Within HSE06, Ga incorporated on the Al sublattice paired with Cl incorporated on the O sublattice in α-Al2O3 (charge +2, spin 1/2, about C1 symmetry, nucleus: Al with 6 O at 1.83 to 1.98 Å, 1.94 Å from the atom with the most spin) (remark: the sign means little, as η is near 1) is found to have an e²qQ/h of ²⁷Al of 2.89 MHz and an asymmetry parameter η of 1.
Within r2SCAN, an O atom (bonded to 3 In and 1 Zn; 3.00 Å from the defect) at two interstitial H from a split H2 (charge 0; as one H on metal and a hydroxyl; the metals nearest to either H are Zn at 1.7 Å, Zn at 2.0 Å, In at 2.5 Å, In at 2.6 Å and In at 2.6 Å) in amorphous indium gallium zinc oxide with an atomic ratio of In:Ga:Zn = 5:1:3 (remark: such values missed their lab check; a learned potential made the glass) is found to have a ¹⁷O quadrupole coupling C_Q (eQV_zz/h) of 2.25 MHz and an electric field gradient asymmetry parameter of 0.30.
Within PBEsol ΔSCF on r2SCAN+rVV10 geometries, a C atom (in C4H13N2Si; bonded to 3 H and N; one of 4 alike) of the adsorbed product of the step Ge-H* + SiH(NMe2)3 → Ge-SiH(NMe2)2* + HNMe2 on Ge(100)-(2×1), with one H on each dimer atom (coverage 0.78 per nm²) (remark: its lab check passed, but had no case like this; the product may have lower forms) is found to have a C 1s BE (vs. E_vac of the adsorbate-free surface, one-point calibration to experiment) of 289.93 eV.
Within r2SCAN, a single F atom inserted into amorphous Ta50N32O18 (mean over cells) (remark: not checked against measurements; a site's energy may be too low, if the glass itself settled; a cell of the glass isn't fully settled; the settled glass's own saddles weren't calculated, which makes the barrier unsure; a most stable site has a host atom moved to another place, and a lower one may have been missed; a learned potential made the glass) is found to have a zero-point energy correction to the activation energy for diffusion of -0.01 eV.
Within HSE06 on r2SCAN geometries, an In atom (neighbours O at 2.16, 2.16, 2.24, 2.25 and 2.34 Å; H at 1.87 Å; nearest metal Zn at 3.15 Å; 1.87 Å from the defect) at an O vacancy holding two H (charge 0; as two H on metals; the missing O was bonded to 3 In; nearest metals In at 1.8 Å, In at 2.2 Å, In at 2.3 Å, In at 3.1 Å and In at 3.3 Å) in amorphous InZnO_x (In/Zn = 5/1) (remark: such values missed their lab check, which had only other elements; a learned potential made the glass; includes a lasting rearrangement of the glass) is found to have a C_Q (e²qQ/h) of ¹¹⁵In of 184 MHz and an electric field gradient asymmetry parameter of 0.34.
Within optB88-vdW//rev-vdW-DF2, SiH4(ads) → SiH3(ads) + H(ads) on Mo3Si(110) (Si termination, F precoverage 17.7 nm⁻²) (1.35 nm² cell) (remark: the same calculation in rev-vdW-DF2 missed its lab check on clean surfaces' barriers; the barrier may be too high, as the path starts above the reactants' lowest state; the surface itself rearranges; the layer rearranges into a higher form than its reference, and a lower one may exist) is found to have a transition-state energy relative to the gas-phase reactant of 2.00 eV.
A hydroxyl's O at interstitial H (charge -1; with two electrons trapped on metals) in amorphous InZnO_x (In/Zn = 1/1) was studied in LAK ΔSCF on r2SCAN geometries (remark: a learned potential made the glass; most sites may ionize in a larger cell; some sites aren't minima in HSE06; most sites include a lasting rearrangement of the glass; most sites are probably less stable than at charge +1), where its 1σ spread of the O 1s core-level binding-energy shift over 30 sites equals 0.46 eV.
An O atom (bonded to 2 Ga and 1 Zn; 3.27 Å from the defect) at an O vacancy (charge 0; the missing O was bonded to 2 Ga and 1 Zn; nearest metals Ga at 1.6 Å, Zn at 1.8 Å, Ga at 2.3 Å, Ga at 2.5 Å and Zn at 3.4 Å) in amorphous Ga-Zn oxide (Ga:Zn = 2:1) was studied in LAK on r2SCAN geometries (remark: such values missed their lab check; a learned potential made the glass), where its ¹⁷O quadrupole coupling C_Q (eQV_zz/h) equals 4.47 MHz.
Si on the Hf site paired with Si on the Hf site in hafnon (HfSiO4) (charge -1, spin 1/2, about C1 symmetry, nucleus: O with 2 Si at 1.64 to 2.07 Å and 1 Hf at 2.18 Å, 2.07 Å from the atom with the most spin) was studied in HSE06 (remark: this charge is never the stable one), where its Fermi contact hyperfine coupling a_iso of ¹⁷O equals -53.2 MHz, its ¹⁷O anisotropic hfi parameter (A∥ − a)/2 equals -10.7 MHz, its quadrupolar coupling constant χ of oxygen-17 equals 3.98 MHz, its asymmetry parameter η equals 0.74, its integrated spin magnetization in the atom's Voronoi volume equals 0.070 electrons and its local s-channel spin population (PAW-sphere projection) equals 0.006 electrons.
a bilayer of PtSSe (S-Pt-Se from the bottom) on PtSSe (Se-Pt-S from the bottom) sliding from AcB CaB to AcB AbC stacking (sites lettered from the bottom, anions in capitals) was studied in LDA (remark: not checked against measurements), where its 2D elastic tensor component C11 of one layer equals 80.2 N/m and its 2D elastic tensor component C12 of one layer equals 21.8 N/m.
An O atom (bonded to 1 In and 2 Ga; 3.27 Å from the defect) at an O vacancy (charge +2; the missing O was bonded to 2 In and 1 Ga; nearest metals In at 2.1 Å, In at 2.7 Å, Ga at 3.0 Å, Ga at 3.0 Å and Ga at 3.2 Å) in amorphous InGaO_x (In/Ga = 1/1) was studied in r2SCAN (remark: such values missed their lab check; a learned potential made the glass; includes a lasting rearrangement of the glass), where its ¹⁷O quadrupole coupling C_Q (eQV_zz/h) equals 6.29 MHz and its electric field gradient asymmetry parameter equals 0.32.
Within ωB97M-V//ωB97X-D3(BJ), the gas-phase ion-pair formation e⁻ + LaCl3(py) → LaCl3⁻ + pyridine⁺ + e⁻ (py: pyridine) (remark: not checked against measurements) is found to have a thermodynamic threshold (T = 0 K) of 9.15 eV.
Within HSE06 (relaxed in HSE06), interstitial H in amorphous Sn-Zn oxide (Sn:Zn = 1:2) (154-atom sample no. 5, Fermi level at the conduction band minimum, against ½H2) (remark: a learned potential made the glass; not checked against measurements) is found to have a lowest defect formation energy over all sites, charge state +1 of -1.00 eV and a formation energy at the most stable site in charge state -1 (hydride only at charge -1) of 0.40 eV.
Ga-for-Cu substitution in amorphous Cu50Zr50 (mean over sites) was studied in RPBE on r2SCAN geometries (remark: not checked against measurements; a learned potential made the glass; only 1 site gave a value; sites were chosen for an easy hop of the host's atom), where its Eb(solute–V_Cu), neighbouring pair, positive for attraction equals 0.03 eV.
An O atom (bonded to 1 In and 3 Ga; 3.50 Å from the defect) at interstitial H (charge -1; as a hydroxyl; nearest metals Ga at 2.5 Å, Ga at 2.5 Å, Ga at 2.7 Å, Ga at 2.9 Å and Zn at 2.9 Å) in amorphous indium gallium zinc oxide with an atomic ratio of In:Ga:Zn = 1:4:1 was studied in r2SCAN (remark: such values missed their lab check; a learned potential made the glass; metals trap two of the electrons, and in HSE06 such forms are almost never as stable as charge +1; includes a lasting rearrangement of the glass), where its ¹⁷O quadrupole coupling C_Q (eQV_zz/h) equals 3.57 MHz and its electric field gradient asymmetry parameter equals 0.58.
Within LAK on r2SCAN geometries, a Zn atom (neighbours O at 1.83, 1.88 and 1.90 Å; nearest metal Zn at 2.90 Å; 2.32 Å from the defect) at an O vacancy (charge +2; the missing O was bonded to 4 Zn; nearest metals Zn at 1.9 Å, Zn at 2.0 Å, Zn at 2.3 Å, Zn at 2.4 Å and Ga at 2.9 Å) in amorphous GaZnO_x (Ga/Zn = 1/5) (remark: such values missed their lab check; a learned potential made the glass) is found to have a ⁶⁷Zn NMR quadrupolar coupling parameter C_Q of 60.7 MHz and an electric field gradient asymmetry parameter of 0.30.